non-crystalline In2O3, O atom (bonded to 4 In; 2.56 Å from the defect) at an O vacancy (charge +2; the missing O was bonded to 3 In; nearest metals In at 2.2 Å, In at 2.4 Å, In at 2.6 Å, In at 3.0 Å and In at 3.4 Å) by LAK on r2SCAN geometries (remark: such values missed their lab check; a learned potential made the glass) => ¹⁷O quadrupole coupling constant (C_Q) 1.59 MHz
(100) LiF, ligand transfer F* + SiBr(CH3)3 → Br* + SiF(CH3)3, which hands Br to a top Li atom (originally bonded to 5 F), in-plane supercell area: 1.18 nm2 by r2SCAN+rVV10 (remark: this method missed its lab check on barriers; the product has a lower form) => effective activation energy E_a,eff (largest uphill climb from any state to a later one, desorption included) 1.75 eV
Cl-terminated Si(111) (one Cl per top-layer Si atom), Si atom (in SiH3; bonded to 3 H, and to Si of the surface) of reacted Si2H6 (split into SiH3 (on Si) and ClH3Si (with Cl from the slab, with no bond to the surface)), 0.87 nm⁻² coverage by HSE06 ΔSCF on r2SCAN+rVV10 geometries (remark: not checked against measurements; other products may be lower) => Si 2p3/2 binding energy minus that of Si bonded to 3 H and Si in gaseous Si2H6 -1.35 eV
ordered Hf0.5Zr0.5O2 in Pc, no. 7, W_Hf–C_O, polar orthorhombic phase, Hf and Zr in alternate (001) planes, charge +1, spin 1/2, on the O site with 2 Hf and 1 Zr at a mean 2.11 Å, about C1 symmetry, nucleus: O with 1 W at 2.01 Å and 2 Zr at 2.10 to 2.22 Å, 2.78 Å from the atom with the most spin by PBEsol on HSE06 geometries (remark: this charge is never the stable one) => isotropic part of the ¹⁷O hyperfine tensor -5.23 MHz, A_dip(¹⁷O) (A∥ = A_iso + 2A_dip) -6.12 MHz, C_Q(¹⁷O) -3.21 MHz, Voronoi atomic spin population ρ 0.040 electrons
isolated Zn adatom on Rh(111) at an A step (square microfacet) by transition-state theory on RPBE with PBEsol's prefactor (remark: the same calculation in r2SCAN+rVV10 missed its lab check on barriers) => hopping rate per path along the step edge, at its foot, at 25 °C 840000 s⁻¹, hopping rate per path along the step edge, at its foot, at 100 °C 1.9e+07 s⁻¹, hopping rate per path along the step edge, at its foot, at 250 °C 6.5e+08 s⁻¹, hopping rate per path along the step edge, at its foot, at 400 °C 4.7e+09 s⁻¹
hydroxylated m-HfO2(001) surface at a bridging OH coverage of 7.6 nm⁻², band of the O-H stretch of weakly hydrogen-bonded OH bonded to two Hf (one mode per cell) at the reacting site before the step O-H* + O-MoO2Cl* → (O)2MoO2* + HCl (earlier: MoO2Cl2 binds at O-H and loses Cl as HCl), slab model with a cell area of 1.1 nm² by GGA-PBEsol (remark: such values missed their lab check in r2SCAN+rVV10) => harmonic vibrational wavenumber ν̃ 3565 1/cm
reaction cyclo[CH2CH2CH2CHCH2CH2CHCH]* → cod* + H* on Al/Cu-terminated θ-CuAl2(101), cod: 1,5-cyclooctadiene by r2SCAN+rVV10//rev-vdW-DF2 (remark: the same calculation in rev-vdW-DF2 missed its lab check; the barrier may be too low, as DFT didn't follow the whole path) => intrinsic activation energy of the surface step, from the adsorbed reactant 1.41 eV
pristine Al(111) slab, band of the rock of CH3 bonded to N (the 2nd highest in wavenumber of 4 such; one mode per cell) at the reacting site after the step SiMe3(NMe2) → SiMe3* + NMe2*, slab model with a cell area of 1.1 nm² by rev-vdW-DF2 (remark: such values missed their lab check in r2SCAN+rVV10; the product may have lower forms) => harmonic vibrational wavenumber ν̃ 1103 1/cm
dangling bond on a silicon atom with two Si and one O nearest neighbors, in the vicinity of the HfSiO4/Si(001) interface, 0.7 Å into the Si from interface 1, the upper (001) face of Si against HfSiO4, total charge 0, reaction: Si-H + HCl → Si-Cl + H2 by RPBE (remark: one path at one site in one model; not checked against measurements) => energy barrier from the initial state to the transition state 0.58 eV
a-GaZnO (Ga:Zn = 5:1), Ga atom (bonded to 4 O; 3.60 Å from the defect) at an O vacancy (charge +2; the missing O was bonded to 3 Ga; nearest metals Ga at 1.9 Å, Ga at 2.8 Å, Ga at 2.9 Å, Ga at 3.1 Å and Ga at 3.6 Å) by HSE06 on r2SCAN geometries (remark: such values missed their lab check; a learned potential made the glass; includes a lasting rearrangement of the glass) => ⁷¹Ga C_Q -16.5 MHz
monoclinic ZrO2, Mn_Zr center, charge +2, spin 1/2, about C1 symmetry, nucleus: O with 1 Mn at 2.00 Å and 2 Zr at 2.33 to 2.50 Å, 2.0 Å from the atom with the most spin by DD-PBE0 on HSE06 geometries (remark: the ground state is unsure; may be spin-contaminated) => isotropic part of the ¹⁷O hyperfine tensor 54.4 MHz, A_dip(¹⁷O) (A∥ = A_iso + 2A_dip) 124 MHz, C_Q(¹⁷O) -13.3 MHz, Voronoi atomic spin population ρ -0.921 electrons
amorphous In-Ga oxide (In:Ga = 3:1), Ga atom (neighbours O at 1.83, 1.83, 1.84 and 1.87 Å; nearest metal Ga at 3.14 Å), defect-free, quenched sample 6 by LAK ΔSCF on r2SCAN geometries (remark: not checked against measurements; a learned potential made the glass) => Ga 2p BE shift vs. mean Ga BE of the defect-free film -0.09 eV
wurtzite GaN in P63mc, F on N's site next to Mg on Ga's site, charge -1, atom: F with 2 Ga at 1.90 to 2.20 Å and 1 Mg at 1.91 Å, part of the defect by HSE06 ΔSCF on r2SCAN geometries (remark: such values missed their lab check, which had only other elements) => F 1s core-level binding energy shift relative to substitutional F on the N site in charge state +2 -2.37 eV
an extra La atom in porous organosilicate glass (SiCOH) with two methyl groups to three Si, charge +2, mean over cells' lowest sites by r²SCAN (remark: this method missed its lab check; the glass is a bond-switching model) => first-neighbour distance of the La atom 2.55 angstrom
protonolysis reaction HfF4(g) + CH3CH2OH(g) → Hf(CH3CH2O)F3(g) + HF(g) by collision-limit rate theory on r2SCAN-D4//ωB97X-D3(BJ) (remark: the same calculation in ωB97M-V missed its lab check on rates; no saddle was found, and the real rate may be far lower) => log10 k_∞ at 100 °C (upper limit, k_∞ in cm³ molecule⁻¹ s⁻¹) -13.8, log10 k_∞ at 200 °C (upper limit, k_∞ in cm³ molecule⁻¹ s⁻¹) -12.9, log10 k_∞ at 300 °C (upper limit, k_∞ in cm³ molecule⁻¹ s⁻¹) -12.3, log10 k_∞ at 400 °C (upper limit, k_∞ in cm³ molecule⁻¹ s⁻¹) -11.9
amorphous In-Ga-Zn-O (In:Ga:Zn = 2:1:2), O atom (bonded to 3 In and 1 Ga; 2.37 Å from the defect) at an O vacancy holding one H (charge -1; as H on metal; the missing O was bonded to 2 In and 1 Ga; nearest metals Ga at 1.6 Å, In at 1.6 Å, In at 2.8 Å, Ga at 3.2 Å and Zn at 3.5 Å) by r²SCAN (remark: not checked against measurements; a learned potential made the glass; it may ionize in a larger cell; metals trap two of the electrons, and in HSE06 such forms are almost never as stable as charge +1; without the cell's charged background, about 0.2 eV higher per unit of positive charge; with the core hole its sign may differ) => initial-state oxygen 1s core-electron binding energy minus its mean value in the film without defects 0.01 eV, change in the atom's initial-state O 1s binding energy on introducing the defect 0.33 eV
AlN(0001) with three F for every four top Al atoms, recoil ejection of AlF from the surface, AlF (bridging ligands included) given a 13.12 eV kick normal to and out of the surface, 3 Al-N, 1 Al-F and 1 F-Al bonds to the surface, Al lying 1.69 Å below the top atom, 1.00 nm² lateral cell, 0 K, one MD run, desorbing fragment = kicked atoms with retained ligands, minus any that broke loose by r2SCAN molecular dynamics => magnetic moment within the departing fragment's atomic spheres at 114.04 fs 0.32 Bohr magnetons, magnetic moment within the departing fragment's atomic spheres at 145.39 fs 0.30 Bohr magnetons
La(C3H2O4)2(H2O)7⁻ (aq), tricapped trigonal prismatic, singlet, ligand bound by 2 carboxyl O; ligand, in any protonation state: malonate by ωB97M-V/SMD//B3LYP-D4 with no outer waters => highest occupied molecular orbital (HOMO) energy -9.665 eV, lowest unoccupied molecular orbital (LUMO) energy (state may be diffuse) 0.561 eV, continuum-model energy of solvation -408.3 kJ/mol, electric dipole moment with respect to the center of mass 4.56 D
Mo3Si in Pm-3n, no. 223, Ir_i center by RPBE on r2SCAN geometries (remark: not checked against measurements) => dissolution energy of Ir, referenced to bulk Ir 5.28 eV
chlorinated α-Al2O3(0001), with 5.1 terminal Cl and 5.1 bridging OH per nm², band of the bend of OH bonded to three Al (mixed with the antisymmetric Al-O stretch of OH bonded to three Al; the lower in wavenumber of 2 such; 7 modes per cell), slab model with a cell area of 1.4 nm² by rev-vdW-DF2 (remark: such values missed their lab check in r2SCAN+rVV10; less sure, as it couples to atoms that were held) => intensity-weighted mean harmonic frequency 676 1/cm
CHCHC* → CHC* + CH* on the Si-terminated HfSi(210) surface (b < c < a) by optB88-vdW//rev-vdW-DF2 (remark: the same calculation in rev-vdW-DF2 missed its lab check) => intrinsic activation energy of the surface step, from the adsorbed reactant 1.66 eV
gas-phase dissociation CoEt(CO)4⁺ → Co(CO)4 + C2H5⁺ by ωB97M-V//ωB97X-D3(BJ) (remark: not checked against measurements; the double hybrid and the other functionals disagree) => dissociation energy at 0 K 2.23 eV
alpha-quartz SiO2, Zr_Si–Al_Si, charge 0, spin 1/2, about C1 symmetry, nucleus: Zr with 4 O at 1.90 to 2.03 Å, part of the defect, 2.03 Å from the atom with the most spin by HSE (remark: HSE06, which gave the structure, may spread the hole too far; the isotropic part is numerically unsure by about 3 MHz; the isotropic part lacks core polarization) => ⁹¹Zr hyperfine interaction tensor eigenvalue closest to zero 0.27 MHz, intermediate-magnitude principal value of the ⁹¹Zr hyperfine tensor 17.8 MHz, ⁹¹Zr hyperfine interaction tensor eigenvalue of greatest magnitude 18.1 MHz
Al-O bond breaking by F⁻(aq) in Al2O3 modeled as an AlF2(H2O)-OAl(OH)2(H2O) cluster, explicit solvation by 3 further H2O, 1 mol dm⁻³ etchant, mechanism in which the metal first coordinates the new ligand by B3LYP-D4/C-PCM (remark: this method missed its lab check; the metal has fewer neighbors than in many solids, so may react far more easily than its film; the metal may hold too few waters; ωB97M-V's barriers on metals are below measured ones; forms with a further bridge, which can be much lower, were left out) => free energy difference at 25 °C between the two points that fix the ωB97M-V barrier (upper minus lower) 29.0 kJ/mol
MgZn3Se4 in P-43m, Pt on Mg's site, an ordered alloy by r2SCAN with HSE06 band edges (remark: spin-orbit coupling matters here, and is left out; less sure for a partly filled d or f shell; a charge may not be stable; the host's gap may be too narrow) => ε(+/2+) − E_v 0.06 eV, E_c − ε(+/2+) 2.58 eV, ε(2-/-) − E_v 2.37 eV, E_c − ε(2-/-) 0.27 eV
sinoite (Si2N2O), Mn_Si center, charge -1, spin 2, about C1 symmetry, nucleus: O with 1 Si at 1.60 Å and 1 Mn at 1.81 Å, 1.81 Å from the atom with the most spin by r2SCAN on HSE06 geometries => C_Q(¹⁷O) -3.30 MHz, Voronoi atomic spin population ρ 0.087 electrons
a-InZnO (In:Zn = 5:1), O atom (bonded to 3 In; to 4 In without the defect; 2.87 Å from the defect) at interstitial H (charge -1; as H on metal; nearest metals In at 1.9 Å, In at 1.9 Å, In at 3.2 Å, In at 3.2 Å and In at 3.5 Å) by LAK on r2SCAN geometries (remark: such values missed their lab check; a learned potential made the glass; usually not the lowest form at this charge; includes a lasting rearrangement of the glass) => ¹⁷O quadrupole coupling constant (C_Q) 2.70 MHz
W–Cl bond scission in WCl* to give W* and Cl* on Si-terminated tetragonal WSi2(112) in the presence of 4.8 preadsorbed I per nm², periodic surface cell of 1.24 square nanometres by harmonic transition-state theory on RPBE//rev-vdW-DF2 (remark: the saddle has no imaginary mode on a rigid slab; the surface itself rearranges; the layer rearranges into a higher form than its reference, and a lower one may exist) => log10 of the forward rate constant in s⁻¹ at 200 °C 7.1, log10 of the forward rate constant in s⁻¹ at 300 °C 8.0, log10 of the forward rate constant in s⁻¹ at 400 °C 8.7
individual Zn atom on the (100) surface of Ir by r2SCAN+rVV10 => d(ad–Ir), shortest, most stable site 2.55 angstrom, height h at the preferred adsorption site, above the top atom of the clean surface 1.66 angstrom, Bader charge at the most stable site 0.47 e, magnitude of the adatom's Hirshfeld magnetic moment (spin only) at the lowest-energy site 0.00 Bohr magnetons
amorphous In-Ga-Zn-O (In:Ga:Zn = 5:1:3), H atom (neighbours Zn at 1.66 Å (which has 3 O), Zn at 1.73 Å (3 O); nearest O at 2.51 and 2.57 Å; H at 2.29 Å) at an O vacancy holding two H (charge 0; as two H on metals; the missing O was bonded to 2 In and 2 Zn; nearest metals In at 2.1 Å, Zn at 2.3 Å, In at 2.4 Å, Zn at 2.6 Å and Zn at 3.7 Å) by r²SCAN (remark: such values missed their lab check, which had only other elements; a learned potential made the glass; the sign means little, as η is near 1) => ²H QCC (C_Q) 0.043 MHz, asymmetry η_Q of the quadrupole coupling tensor 0.95
PtAl2 in Fm-3m, Mg on Al's site, rich limits set by the pure elements or spontaneous vacancies, ignoring other compounds by PBEsol on r2SCAN geometries (remark: not checked against measurements) => dissolution energy of Mg from bulk Mg (Pt-rich) -0.76 eV, dissolution energy of Mg from bulk Mg (Al-rich) 0.54 eV
conversion of [Sb(OH)4]⁻ by C6H8O7 into [Sb(C6H4O7)(H2O)2]⁻ plus 2 H2O in aqueous solution, ligand, in any protonation state: citrate by r2SCAN-D4/SMD//B3LYP-D4 with 12 explicit outer waters (remark: not checked against measurements, and ωB97M-V/SMD's mean absolute error on binding constants is 2.5 log units) => log K_eq at 25 °C 11.0